At the PBEsol level, T′-lanthanum cuprate (strained +3.6% in shear between [100] and [001]) shows a density of states within about 0.2 eV of the Fermi level of 0.120 states/eV per atom and an energy relative to the unstrained cell of 2.719 meV/atom. According to PBEsol, ZrNi5As [P4/mmm] has a volume of 12.9 Å³ per atom.